According to a learned potential, quasi-harmonic to first order, on a structure that the potential relaxed and DFT didn't, BGe3V2Zr3 in P63/mcm, No. 193 has a linear thermal expansion coefficient αc at 300 K calculated with a machine learning interatomic potential of 7.2 10⁻⁶/K.